DFT results

Task: estimate the r2SCAN result for orthorhombic Ca₄AuGa₃ (space group Pmm2, orthorhombic).
Answer: calculated density 4.57 g/cm3, E_compound − E_competing phases 25 meV/atom, cohesive energy per atom 3.13 eV/atom and DOS at the Fermi level 0.60 per eV per atom

Q: What does r2SCAN+rVV10 give for cubic K₂Sn₂O₃?
A: The calculated density is 4.26 g/cm3, the E_compound − E_competing phases is -50 meV/atom and the cohesive energy per atom is 4.11 eV/atom.
In experiments on K2Sn2O3 (rhombohedral, R-3m), the density is 3.98 g/cm³.

Task: estimate the r2SCAN result for β-NaFeO2-type lithium gallium diselenide.
Answer: calculated density 4.15 g/cm3, E_compound − E_competing phases -81 meV/atom and cohesive energy per atom 3.42 eV/atom
When LiGaSe2 (Pna21) is measured, the density is 4.24 g/cm³ (single crystal, calculated from X-ray cell).

Q: What does r2SCAN give for orthorhombic Ca₂Cu₃Si₅ (space group Ibam, orthorhombic)?
A: The calculated density is 4.23 g/cm3, the E_compound − E_competing phases is 52 meV/atom, the cohesive energy per atom is 4.27 eV/atom and the DOS at the Fermi level is 0.23 per eV per atom.

Q: What does r2SCAN give for cubic V₆FeNi (space group Pm3̄, cubic)?
A: The calculated density is 7.01 g/cm3, the E_compound − E_competing phases is 0 meV/atom, the cohesive energy per atom is 4.80 eV/atom and the DOS at the Fermi level is 0.69 per eV per atom.

Task: estimate the r2SCAN result for hexagonal Ba₃MgSb₂O₉ (space group P6₃/mmc, hexagonal).
Answer: calculated density 6.36 g/cm3, E_compound − E_competing phases -65 meV/atom and cohesive energy per atom 5.10 eV/atom

Q: What does r2SCAN give for Cs3InO3 (space group P21/c)?
A: The calculated density is 5.27 g/cm3, the E_compound − E_competing phases is -21 meV/atom and the cohesive energy per atom is 3.37 eV/atom.

Task: estimate the r2SCAN result for hexagonal Zr₇Ni₃ (space group P6₃mc, hexagonal).
Answer: calculated density 6.91 g/cm3, E_compound − E_competing phases 12 meV/atom, cohesive energy per atom 5.64 eV/atom and DOS at the Fermi level 1.06 per eV per atom